Calculated properties

Compound; Space group; Method; Result
tetragonal Hf1 Mn1 Ni1 Rh1; #111; PET-OMat-S (machine-learned potential); lowest optical phonon frequency at Γ (imaginary shown as negative) -43.80 cm⁻¹
tetragonal Cd1 Pb1 S1 Te1; #119; r2SCAN; formation energy per atom -0.47 eV per atom
trigonal Pt5 S1 Se8 Te1; #156; r2SCAN+D3(BJ); atomic volume 21.0 Å³ per atom
rhombohedral Al2 Se1 Si1; #166; HSEsol+SOC; "mean density of states in a window of roughly ±0.2 eV centred on EF 0.251 states/eV per atom; average vF 10.47 10⁵ m/s"